We ran r2SCAN+rVV10 on the etch step (*Si)GeCl3 + *Si-Cl → *Si-*Si + GeCl4(g), where the two that stay were already bonded before the step (GeCl4 leaving, with a neighbour's Cl; once the site has reacted with 2 Cl2; Ge in place of the reacting Si atom) on Si(100)(2×1)-Cl, one Cl atop each dimer atom (1.18 nm² supercell) (remark: this method missed its lab check on desorption; a better way to the gas may need less; includes the strain of a crowded layer) and found that its desorption energy of the gaseous product is 0.36 eV.
We ran HSE06-D3(BJ)//r2SCAN+rVV10 on the etch step (*O)3Si(OH) + H2O(g) + H2O(g) → (*O)2Si(OH)2 + *OH + H2O(g) (H2O breaking the Si-O back bond, with a second H2O as the proton's relay) on amorphous SiO2 with a surface OH concentration of 4.1 × 10¹⁴ cm⁻² (initial d(Si–O) = 1.59, 1.61, 1.64, 1.65 Å at one Si site, 1.45 nm² supercell) (remark: not checked against measurements; a better way to the gas may need less; one patch of a glass that a learned potential made; one site of one small amorphous model; the surface is metastable, as it has a lower form) and found that its desorption energy of the gaseous product is 0.68 eV.